First-principles data

NbMo2Pt2Ge6 (No. 8) by r2SCAN meta-GGA => average nearest-neighbor distance at the 12-coordinate Ge site 2.874 Å